DFT results

crystal  space group  functional  result
skutterudite cobalt triarsenide  -  r2SCAN + spin-orbit coupling  valence spin splitting 0.00 meV; valence spin splitting coefficient α 0.00 eV Å; conduction spin splitting 0.00 meV; conduction spin splitting coefficient α 0.00 eV Å
YPSe₃S  P1̄, No. 2  r2SCAN + spin-orbit coupling  valence spin splitting 0.00 meV; valence spin splitting coefficient α 0.00 eV Å; conduction spin splitting 0.00 meV; conduction spin splitting coefficient α 0.00 eV Å
calcium fluorovanadate (Ca₅V₃O₁₂F)  P1̄, No. 2  r2SCAN + spin-orbit coupling  valence spin splitting 0.00 meV; valence spin splitting coefficient α 0.00 eV Å; conduction spin splitting 0.00 meV; conduction spin splitting coefficient α 0.00 eV Å
Ca₂AcNbN₄  Pmn2₁, No. 31  r2SCAN + spin-orbit coupling  valence spin splitting 57 meV; valence spin splitting coefficient α 0.52 eV Å; conduction spin splitting 1 meV; conduction spin splitting coefficient α 0.09 eV Å
LiMgAsO₄  Pnma, No. 62  r2SCAN + spin-orbit coupling  valence spin splitting 0.00 meV; valence spin splitting coefficient α 0.00 eV Å; conduction spin splitting 0.00 meV; conduction spin splitting coefficient α 0.00 eV Å
octalithium silicate (Li₈SiO₆)  P6₃cm, No. 185  r2SCAN + spin-orbit coupling  valence spin splitting 0.00 meV; conduction spin splitting 0.00 meV
CsCaSb  P4/nmm, No. 129  r2SCAN + spin-orbit coupling  valence spin splitting 0.00 meV; valence spin splitting coefficient α 0.00 eV Å; conduction spin splitting 0.00 meV; conduction spin splitting coefficient α 0.00 eV Å
Ca2GeS4  Pnma  r2SCAN + spin-orbit coupling  valence spin splitting 0.00 meV; valence spin splitting coefficient α 0.00 eV Å; conduction spin splitting 0.00 meV; conduction spin splitting coefficient α 0.00 eV Å
SrSnSiS₄  P2₁/m, No. 11  r2SCAN + spin-orbit coupling  valence spin splitting 0.00 meV; valence spin splitting coefficient α 0.00 eV Å; conduction spin splitting 0.00 meV; conduction spin splitting coefficient α 0.00 eV Å
K₅I₄Cl  Immm, No. 71  r2SCAN + spin-orbit coupling  valence spin splitting 0.00 meV; valence spin splitting coefficient α 0.00 eV Å; conduction spin splitting 0.00 meV; conduction spin splitting coefficient α 0.00 eV Å
NaLa₂InSe₄  P2/m, No. 10  r2SCAN + spin-orbit coupling  valence spin splitting 0.00 meV; valence spin splitting coefficient α 0.00 eV Å; conduction spin splitting 0.00 meV; conduction spin splitting coefficient α 0.00 eV Å
dibarium trisilicate (Ba₂Si₃O₈)  P2₁/c, No. 14  r2SCAN + spin-orbit coupling  valence spin splitting 0.00 meV; valence spin splitting coefficient α 0.00 eV Å; conduction spin splitting 0.00 meV; conduction spin splitting coefficient α 0.00 eV Å